DFT results

Calculations on a Cl atom (bonded to Hf, and to Al of the surface; Cl-Hf 2.56 Å, Cl-surface Al 2.29 Å) of intact adsorbed HfCl4 on pristine α-Al2O3(0001) (coverage = 0.73/nm2) with HSE06 ΔSCF on r2SCAN+rVV10 geometries (remark: not checked against measurements; at best metastable, as a reacted form is lower) yield a Cl 2p3/2 core-electron binding energy shift (ΔCEBE) relative to Cl bound to Hf in an isolated HfCl4 molecule of -1.00 eV.
With PBE0-D3(BJ)//ωB97X-D3(BJ), we obtain for the gas-phase dissociative electron attachment e⁻ + BMe3(AsH3) → BMe2(AsH3) + CH3⁻ (remark: not checked against measurements) a 0 K thermochemical limit for the reaction of 3.81 eV.
Calculations on a Fe-on-Ga substitution neighboring a vacancy on the N sublattice in wurtzite GaN (charge +2, spin 2, about Cs symmetry, nucleus: Ga with 4 N at 1.93 to 1.96 Å, 3.21 Å from the atom with the most spin, mean of 2 alike) with DD-PBE0 on HSE06 geometries (remark: the isotropic part lacks core polarization) yield an A_iso(⁶⁹Ga) of 15.1 MHz and an anisotropic part (A∥ − a_iso)/2 of the ⁶⁹Ga hyperfine interaction of 1.38 MHz.
Calculations on the gas-phase reaction MoO2Br2 + Si(OSiH3)3 → MoO2Br + SiBr(OSiH3)3 (second reactant: a molecular model of an E′ centre, which is a threefold Si with an unpaired electron; surface modeled: silica) with transition-state theory with Eckart tunneling on ωB97M-V//ωB97X-D3(BJ) (remark: not checked against measurements; the pair has a much lower bound form, so the molecule may stay on the site instead; part of the path wasn't followed, so the barrier may be higher; overstated, as the saddle lies below the reactants; another path may be far faster) yield a log10 of the per-collision reaction probability at 100 °C in the high-pressure limit of -6.1, a log10 of the per-collision reaction probability at 200 °C in the high-pressure limit of -6.3, a log10 of the per-collision reaction probability at 300 °C in the high-pressure limit of -6.4 and a log10 of the per-collision reaction probability at 400 °C in the high-pressure limit of -6.4.
With CCSD(T)//ωB97X-D3(BJ), we obtain for the gas-phase dissociation MoO2Cl(OEt) → MoO2Cl + OEt (remark: not checked against measurements; some of this molecule's thresholds have a large triples correction; a structure keeps a stray imaginary mode) a bond dissociation energy at 0 K of 4.28 eV.
Calculations on O trapped at a vacancy of Ti in TiAlN2 (I41/amd) (O next to 1 N and 1 Al, one Al atom moved from its own site to a site of Ti, host N displaced off the lattice sites) with PBEsol on rescaled r2SCAN geometries (remark: not checked against measurements; a site further from the vacancy may bind it more; the lone vacancy reconstructs, with one Al atom moved from its own site to a site of Ti) yield a binding energy of interstitial oxygen to the vacancy excluding ZPE (positive for attraction) of 0.04 eV and an energy released when the vacancy captures an interstitial O atom (positive if exothermic, with r²SCAN zero-point correction) of 0.02 eV.
Calculations on a free-standing (010) film of 6 cation layers cut from polar orthorhombic (Pca21) Hf0.5Zr0.5O2 (polar axis c, Hf and Zr in alternate planes, with 4 H2O taken up on each face per 27 Å² cell) with r2SCAN+rVV10 (remark: not checked against measurements) yield a mean QTAIM charge of the cations in cation plane 1 from the surface (top and bottom averaged) of 2.68 e, a mean QTAIM charge of the cations in cation plane 2 from the surface (top and bottom averaged) of 2.67 e and a mean QTAIM charge of the cations in cation plane 3 from the surface (top and bottom averaged) of 2.67 e.
With r2SCAN+rVV10, we obtain for the reaction Zr(NMe2)4 → C8H23N4Zr* + H* (by C-H scission; Zr(NMe2)4 = tetrakis(dimethylamido)zirconium) on bare W(110) (1.13 nm² cell) a q_B(reacting W, TS) from Bader charge analysis of 0.18 e, a q_B(reacting C, TS) from Bader charge analysis of 0.16 e and a q_B(reacting H, TS) from Bader charge analysis of -0.16 e.